Calculated properties

Q: What does DFT-r2SCAN give for the (100) face of La5NSe4 (space group I4/m, tetragonal)?
A: The specific surface energy is 0.63 J m⁻².

Task: estimate the DFT-r2SCAN result for the (111) surface of MnFe6Al (space group Cmmm).
Answer: specific surface energy 2.47 J m⁻²

Task: estimate the DFT-PBEsol result for the (001) face of HfPb (space group P4/nmm, tetragonal).
Answer: specific surface energy 0.14 J m⁻²

Q: What does r²SCAN+rVV10 give for the (11-20) face of CdIn4As4Se (space group R3m, rhombohedral)?
A: The specific surface energy is 0.65 J m⁻².